amorphous InGaZnO4 of low density (5.24 g/cm³), Ga atom (bonded to 4 O at 1.83 to 1.86 Å), defect-free, quenched sample 2 | LAK on r2SCAN geometries (remark: such values missed their lab check; a learned potential made the glass) | ⁷¹Ga quadrupole coupling C_Q (eQV_zz/h): 12.6 MHz
amorphous mixed oxide of indium, gallium and zinc in the atomic proportions 2:1:1, Ga atom (bonded to 4 O; 3.81 Å from the defect) at an O vacancy (charge 0; the missing O was bonded to 2 Ga and 1 Zn; nearest metals Ga at 1.4 Å, Ga at 1.5 Å, Zn at 2.1 Å, Ga at 2.8 Å and Ga at 3.7 Å) | LAK on r2SCAN geometries (remark: such values missed their lab check; a learned potential made the glass) | ⁷¹Ga quadrupole coupling C_Q (eQV_zz/h): 17.9 MHz
a-Ga$_2$O$_3$, Ga atom (bonded to 5 O at 1.90 to 2.01 Å) (the higher in coupling of 2 such), undefected host, quenched structure no. 4 | HSE06 on r2SCAN geometries (remark: such values missed their lab check; a learned potential made the glass) | ⁷¹Ga quadrupole coupling C_Q (eQV_zz/h): 25.0 MHz
amorphous mixed oxide of indium, gallium and zinc in the atomic proportions 1:4:1, Ga atom (bonded to 4 O; 2.96 Å from the defect) at an O vacancy (charge 0; the missing O was bonded to 1 In and 2 Ga; nearest metals Ga at 1.6 Å, Ga at 1.7 Å, In at 2.0 Å, Ga at 3.0 Å and Ga at 3.3 Å) | LAK on r2SCAN geometries (remark: such values missed their lab check; a learned potential made the glass) | ⁷¹Ga quadrupole coupling C_Q (eQV_zz/h): 12.9 MHz
amorphous In-Ga-Zn oxide (In:Ga:Zn = 3:1:2), Ga atom (bonded to 4 O; 3.85 Å from the defect) at an O vacancy holding one H (charge +1; as H on metal; the missing O was bonded to 3 In; nearest metals In at 2.1 Å, In at 2.2 Å, In at 2.6 Å, Zn at 3.3 Å and Zn at 3.5 Å) | HSE06 on r2SCAN geometries (remark: such values missed their lab check; a learned potential made the glass) | ⁷¹Ga quadrupole coupling C_Q (eQV_zz/h): -9.3 MHz
amorphous mixed oxide of indium, gallium and zinc in the atomic proportions 1:1:4, Ga atom (bonded to 4 O; 3.91 Å from the defect) at an O vacancy (charge +2; the missing O was bonded to 1 In, 1 Ga and 2 Zn; nearest metals Ga at 2.0 Å, Zn at 2.1 Å, Zn at 2.6 Å, In at 2.7 Å and Zn at 3.2 Å) | r²SCAN (remark: such values missed their lab check; a learned potential made the glass; includes a lasting rearrangement of the glass) | ⁷¹Ga quadrupole coupling C_Q (eQV_zz/h): 14.4 MHz | EFG asymmetry parameter η: 0.31
a-InGaO (In:Ga = 1:1), Ga atom (bonded to 4 O at 1.80 to 1.91 Å) (the higher in coupling of 2 such), undefected host, quenched structure no. 1 | HSE06 on r2SCAN geometries (remark: such values missed their lab check; a learned potential made the glass) | ⁷¹Ga quadrupole coupling C_Q (eQV_zz/h): -17.8 MHz
amorphous mixed oxide of indium, gallium and zinc in the atomic proportions 1:2:1, Ga atom (bonded to 5 O; 2.62 Å from the defect) at interstitial H (charge -1; as a hydroxyl; nearest metals Ga at 2.5 Å, Ga at 2.6 Å, Ga at 2.6 Å, Ga at 2.6 Å and In at 2.6 Å) | LAK on r2SCAN geometries (remark: such values missed their lab check; a learned potential made the glass; metals trap two of the electrons, and in HSE06 such forms are almost never as stable as charge +1) | ⁷¹Ga quadrupole coupling C_Q (eQV_zz/h): 19.5 MHz
amorphous mixed oxide of indium, gallium and zinc in the atomic proportions 4:2:3, Ga atom (bonded to 5 O; 3.57 Å from the defect) at an O vacancy (charge +2; the missing O was bonded to 2 In and 1 Ga; nearest metals In at 2.3 Å, In at 2.3 Å, Ga at 2.4 Å, Zn at 2.6 Å and Zn at 3.4 Å) | HSE06 on r2SCAN geometries (remark: such values missed their lab check; a learned potential made the glass) | ⁷¹Ga quadrupole coupling C_Q (eQV_zz/h): 10.4 MHz